Computed values

With HSE06, we obtain for the (10-10) surface of W5Mo3 (R32) (4.1 Å film) (remark: doubtful: it includes the strain energy of another functional's geometry) a surface energy of 3.58 J/m². Calculations on I at the S position in 1T-TaS₂ (25% I) with HSE06 yield a density of states within about 0.4 eV of the Fermi level of 0.418 states/eV per atom. With HSE03, we obtain for the (001) orthorhombic Ca2 O3 Sc1 surface (Immm) (19.7 Å film) a work function of 3.39 eV. Calculations on Mg at the W position in tetragonal WO₃ (P4/ncc) (1 in 8) with r2SCAN (remark: doubtful: the moment doesn't fit the electron count, so bands are partly filled on this k-mesh) yield a net spin moment of the cell of 3.556 μB and a largest spin moment on one atom of 1.124 μB.